At the PET-OMat-S (machine-learned potential) level, Ru₆WTi₅ in Immm shows a volume of 15 Å³ per atom.
According to GGA-PBEsol, a CoMoTaTi(110) slab in F-43m (6.5 Å slab) (remark: doubtful) has a density of states within about 0.2 eV of the Fermi level of 1.093 states/eV per atom.